First-principles data

| crystal | space group | system | method | remark | result |
|---|---|---|---|---|---|
| KBiP2S6 | P21 | (10-1) face, top layer S, then 2 S | r²SCAN | - | surface relaxation Δz of the outer S atoms (relative to the slab center, outward positive) -0.11 Å |
| NaSm3SiS7 | P63 | (10-10) surface, ending in S over S and Sm | r²SCAN | - | surface relaxation Δz of the outer S atoms (relative to the slab center, outward positive) 0.00 Å |
| Ca4PNSe | Cmcm | (001) surface, ending in half a plane of Ca over Ca2PNSe | r²SCAN | - | surface relaxation Δz of the outer Ca atoms (relative to the slab center, outward positive) -0.36 Å |
| swedenborgite (NaBe$_4$SbO$_7$) | - | (11$\bar{2}$0) slab, terminated by a half-occupied layer of Be$_2$O$_4$ over NaBe$_2$SbO$_3$ | r²SCAN | - | surface relaxation Δz of the outer O atoms (relative to the slab center, outward positive) -0.05 Å; surface relaxation Δz of the outer Be atoms (relative to the slab center, outward positive) -0.17 Å |
| marcasite-type FeP2 | Pnnm | (101) surface, ending in P over Fe | r²SCAN | - | surface relaxation Δz of the outer P atoms (relative to the slab center, outward positive) -0.13 Å |
| KEuPdO$_3$ | C2/m, monoclinic | (100) slab, terminated by O over EuO | r²SCAN | - | surface relaxation Δz of the outer O atoms (relative to the slab center, outward positive) -0.05 Å |
| Ba2NbWN5 | Cmc21 | (100) face, top layer Ba2NbWN5, then Ba2NbWN5 | r²SCAN | - | surface relaxation Δz of the outer Nb atoms (relative to the slab center, outward positive) -0.43 Å; surface relaxation Δz of the outer W atoms (relative to the slab center, outward positive) -0.12 Å |
| CsSeCN | Pnma, orthorhombic | (001) slab, terminated by Se over Cs | r²SCAN+rVV10 | - | surface relaxation Δz of the outer Se atoms (relative to the slab center, outward positive) -0.01 Å |
| BaLa2FeS5 | I4/mcm | (101) surface, ending in half a plane of S over La | r²SCAN | - | surface relaxation Δz of the outer S atoms (relative to the slab center, outward positive) -0.22 Å |
| InGeTaS$_5$ | P$\bar{1}$, triclinic | (1$\bar{1}$1) slab, terminated by S over 2 S | r²SCAN | - | surface relaxation Δz of the outer S atoms (relative to the slab center, outward positive) 0.03 Å |
| K2SnSe3 | P-1 | (110) surface, ending in K over Se | r²SCAN+rVV10 | - | surface relaxation Δz of the outer K atoms (relative to the slab center, outward positive) -0.26 Å |
| Ba$_3$CrS$_5$ | P6$_3$/mcm, hexagonal | (11$\bar{2}$0) slab, terminated by S over 2 Ba | r²SCAN | - | surface relaxation Δz of the outer S atoms (relative to the slab center, outward positive) -0.09 Å |
| La$_6$P$_5$F | C2/m, monoclinic | (10$\bar{1}$) slab, terminated by La$_6$P$_5$F over La$_6$P$_5$F | r²SCAN+rVV10 | - | surface relaxation Δz of the outer P atoms (relative to the slab center, outward positive) 0.03 Å; surface relaxation Δz of the outer F atoms (relative to the slab center, outward positive) -0.33 Å |
| Cs$_4$PbO$_3$ | P2$_1$, monoclinic | (001) slab, terminated by O over Cs | r²SCAN+rVV10 | - | surface relaxation Δz of the outer O atoms (relative to the slab center, outward positive) -0.30 Å |
| Gd$_2$Zn(SO$_4$)$_2$(TeO$_3$)$_2$ | P$\bar{1}$, triclinic | (010) slab, terminated by O over O and OTe | r²SCAN | - | surface relaxation Δz of the outer O atoms (relative to the slab center, outward positive) -0.14 Å |
| Y$_3$SbTe$_2$ | Immm, orthorhombic | (011) slab, terminated by a half-occupied layer of Y over Te, Y and Sb | r²SCAN+rVV10 | - | surface relaxation Δz of the outer Y atoms (relative to the slab center, outward positive) -0.50 Å |
| InBi | P4/nmm, tetragonal | (100) slab, terminated by a half-occupied layer of InBi over InBi | r²SCAN+rVV10 | - | surface relaxation Δz of the outer In atoms (relative to the slab center, outward positive) -0.12 Å; surface relaxation Δz of the outer Bi atoms (relative to the slab center, outward positive) -0.55 Å |
| BaRh2B2 | I4/mmm | (101) surface, ending in half a plane of Ba over Rh | r²SCAN | - | surface relaxation Δz of the outer Ba atoms (relative to the slab center, outward positive) -0.05 Å |
| X1-Gd$_2$SiO$_5$ | - | (010) slab, terminated by O over GdO | r²SCAN | - | surface relaxation Δz of the outer O atoms (relative to the slab center, outward positive) -0.10 Å |
| Gd5Fe2B6 | R-3m | (10-11) surface, ending in half a plane of B over Gd, Gd, 2 B and Fe | r²SCAN | - | surface relaxation Δz of the outer B atoms (relative to the slab center, outward positive) -0.27 Å |
| Y$_7$Au$_2$Te$_2$ | Imm2, orthorhombic | (010) slab, terminated by a half-occupied layer of YTe$_2$ over Y | r²SCAN | - | surface relaxation Δz of the outer Y atoms (relative to the slab center, outward positive) -0.42 Å; surface relaxation Δz of the outer Te atoms (relative to the slab center, outward positive) -0.02 Å |
| Fe$_3$Ge$_2$ | R$\bar{3}$m, rhombohedral | (01$\bar{1}$2) slab, terminated by Fe over Ge | r²SCAN | - | surface relaxation Δz of the outer Fe atoms (relative to the slab center, outward positive) -0.03 Å |
| O3-KCrO$_2$ | - | (10$\bar{1}$1) slab, terminated by a half-occupied layer of K over O | r²SCAN+U | The ionisation energy lies outside the usual range, so it may be wrong | surface relaxation Δz of the outer K atoms (relative to the slab center, outward positive) 0.79 Å |
| TaNb$_2$Mo$_3$ | P4/mmm, tetragonal | (103) slab, terminated by TaNb$_2$Mo$_3$ over TaNb$_2$Mo$_3$ | r²SCAN | - | surface relaxation Δz of the outer Nb atoms (relative to the slab center, outward positive) -0.05 Å; surface relaxation Δz of the outer Mo atoms (relative to the slab center, outward positive) -0.05 Å; surface relaxation Δz of the outer Ta atoms (relative to the slab center, outward positive) -0.08 Å |
| Sc6InS4 | Cmcm | (130) surface, ending in half a plane of In over Sc | r²SCAN | - | surface relaxation Δz of the outer In atoms (relative to the slab center, outward positive) -0.03 Å |
| Sc$_4$TiN$_4$ | I4/m, tetragonal | (110) slab, terminated by a half-occupied layer of Ti over ScN | r²SCAN | - | surface relaxation Δz of the outer Ti atoms (relative to the slab center, outward positive) -0.26 Å |
| C5H6O6U | P21/c | (010) surface, ending in H over H, H, HC (out of H3C), O, O (out of CO), half a plane of C, half a plane of C, half a plane of C, C (out of CO), 2 H (out of H3C), 2 O and O | r²SCAN+rVV10 | - | surface relaxation Δz of the outer H atoms (relative to the slab center, outward positive) -0.62 Å |
| β-Ta | P$\bar{4}$2$_1$m, tetragonal | (001) slab, terminated by a half-occupied layer of Ta over 11 Ta | r²SCAN | - | surface relaxation Δz of the outer Ta atoms (relative to the slab center, outward positive) -0.14 Å |
| LaYCuSi$_3$ | Fmmm, orthorhombic | (111) slab, terminated by 2 Si over LaY | r²SCAN | - | surface relaxation Δz of the outer Si atoms (relative to the slab center, outward positive) -0.11 Å |
| PdAl2 | Fm-3m | (110) surface, ending in half a plane of PdAl2 over PdAl2 | r²SCAN | - | surface relaxation Δz of the outer Pd atoms (relative to the slab center, outward positive) 0.02 Å; surface relaxation Δz of the outer Al atoms (relative to the slab center, outward positive) -0.16 Å |
| Sc$_6$CN$_2$ | C2/m, monoclinic | (001) slab, terminated by Sc over N, Sc, Sc and C | r²SCAN | - | surface relaxation Δz of the outer Sc atoms (relative to the slab center, outward positive) -0.05 Å |
| Y$_4$C$_7$ | P2$_1$/c, monoclinic | (10$\bar{2}$) slab, terminated by C over YC, C and Y | r²SCAN | - | surface relaxation Δz of the outer C atoms (relative to the slab center, outward positive) -0.04 Å |